DFT results

Ga₂Al₅SiP₂Sb₆ [Cm], short dopant–dopant distance; DFT-r2SCAN (remark: doubtful: the reference from which the result counts may be unsound); interaction energy of the pair (negative for attraction) -0.352 eV
Ag₉AuSn₄ [P1], dopants on mutually distant sites; DFT-HSE06 (remark: doubtful: it includes the strain energy of another functional's geometry); interaction energy of the pair (negative for attraction) 0.000 eV
Sc₇TaPt₂Pd₄Zn₂ [Cm], middle impurity pair; PET-MAD-S 1.6 (machine-learned potential) (remark: doubtful: the cells may differ in a second way, such as a distortion that only some of them made, so their differences needn't come from the stated change); interaction energy of the pair (negative for attraction) -0.016 eV
Ca₉Ag₁₈Cd₂Ga₁₆ [Cm], middle impurity pair; DFT-HSE06 (remark: doubtful: it includes the strain energy of another functional's geometry); interaction energy of the pair (negative for attraction) 0.040 eV
Li5C9PO10 [Cm], middle pair; r²SCAN+D3(BJ); interaction energy of the pair (negative for attraction) -1.391 eV
Ba₂Ga₄PSe₇ [P1], middle impurity pair; r²SCAN+D3(BJ)-ATM (remark: doubtful: it includes the strain energy of another functional's geometry); interaction energy of the pair (negative for attraction) -0.957 eV
Sc₆Al₂PO₁₁ [P1], dopants on mutually distant sites; r²SCAN+rVV10 (remark: doubtful: it includes the strain energy of another functional's geometry); interaction energy of the pair (negative for attraction) 0.238 eV
Se₁₈S₈I [P1], dopants on mutually distant sites; HSE06+D3(BJ) (remark: doubtful: it includes the strain energy of another functional's geometry); interaction energy of the pair (negative for attraction) -0.172 eV
NaHg5S6 [P1], close pair; DFT (LDA) (remark: doubtful: it includes the strain energy of another functional's geometry); interaction energy of the pair (negative for attraction) 0.147 eV
TaMo₁₁Ir₄ [P1], middle impurity pair; DFT-HSE06 (remark: doubtful: it includes the strain energy of another functional's geometry); interaction energy of the pair (negative for attraction) 0.063 eV
Pd₇SiAl₈ [Cmmm], middle impurity pair; DFT-r2SCAN (remark: doubtful); interaction energy of the pair (negative for attraction) 0.540 eV
Ta4BiS7 [Cm], middle pair; HSE06+D3(BJ) (remark: doubtful: it includes the strain energy of another functional's geometry); interaction energy of the pair (negative for attraction) 0.051 eV
ZrIn₇S₈ [P1], middle impurity pair; DFT-r2SCAN (remark: doubtful: the reference from which the result counts may be unsound); interaction energy of the pair (negative for attraction) -0.963 eV
Mg₈PSe₇ [Immm], short dopant–dopant distance; SCAN+rVV10 (remark: doubtful: it includes the strain energy of another functional's geometry); interaction energy of the pair (negative for attraction) -0.709 eV
In₇RuSb₈ [Fmm2], short dopant–dopant distance; DFT-r2SCAN (remark: doubtful); interaction energy of the pair (negative for attraction) -0.401 eV
RuNi3InSi7 [Cmc21], far pair; DFT-HSE06 (remark: doubtful: it includes the strain energy of another functional's geometry); interaction energy of the pair (negative for attraction) -0.180 eV
Ag₄In₂B₂PSe₇ [P1], short dopant–dopant distance; PBEsol+D3(BJ) (remark: doubtful: it includes the strain energy of another functional's geometry); interaction energy of the pair (negative for attraction) 0.031 eV
Hg₁₃Bi₂Se₉Te₆ [Cm], middle impurity pair; DFT-PBEsol (remark: doubtful); interaction energy of the pair (negative for attraction) 0.173 eV
ReSi5N8 [P1], close pair; PET-OMat-S (machine-learned potential); interaction energy of the pair (negative for attraction) -1.557 eV
Mg₅PbGe₆O₁₈ [C2/c], dopants on mutually distant sites; DFT-PBEsol; interaction energy of the pair (negative for attraction) -0.329 eV
Li₆Nb₂PO₆ [P1], short dopant–dopant distance; DFT-PBEsol (remark: doubtful: the reference from which the result counts may be unsound); interaction energy of the pair (negative for attraction) -0.293 eV
Mg2Zn5CdSe8 [I-4m2], far pair; r²SCAN+D4; interaction energy of the pair (negative for attraction) -0.033 eV
SbSe11Cl6 [Cm], far pair; HSE06+D3(BJ) (remark: doubtful: it includes the strain energy of another functional's geometry); interaction energy of the pair (negative for attraction) -2.014 eV
Rb₃K₃Pd₃SiC₅ [P31m], middle impurity pair; DFT-HSE06 (remark: doubtful); interaction energy of the pair (negative for attraction) 0.936 eV
InSn₅O₃F₃Br₃ [P1], short dopant–dopant distance; PET-OMat-S (machine-learned potential); interaction energy of the pair (negative for attraction) -0.039 eV
Ag₄Zn₂Sn₂S₂Te₅I [P1], dopants on mutually distant sites; DFT-r2SCAN (remark: doubtful); interaction energy of the pair (negative for attraction) -0.130 eV
Zr₃Ti₅PN₇ [C222], middle impurity pair; DFT-r2SCAN (remark: doubtful); interaction energy of the pair (negative for attraction) 0.630 eV
Rb₁₃Ba₂Au₅Br₁₀ [P1], short dopant–dopant distance; DFT-HSE06 (remark: doubtful: it includes the strain energy of another functional's geometry); interaction energy of the pair (negative for attraction) 0.207 eV
K₄Y₂Sb₂Se₇I [Cm], short dopant–dopant distance; mBEEF (remark: doubtful: it includes the strain energy of another functional's geometry); interaction energy of the pair (negative for attraction) -0.458 eV
BaSr5TiO8 [Immm], far pair; DFT-r2SCAN; interaction energy of the pair (negative for attraction) -0.060 eV
Ti₇FeIn₄N₄ [C2/m], short dopant–dopant distance; DFT-HSE06 (remark: doubtful: it includes the strain energy of another functional's geometry); interaction energy of the pair (negative for attraction) 0.232 eV
Ga₆Al₁₅Si₂P₁₉ [P1], dopants on mutually distant sites; DFT-r2SCAN (remark: doubtful: the reference from which the result counts may be unsound); interaction energy of the pair (negative for attraction) -0.266 eV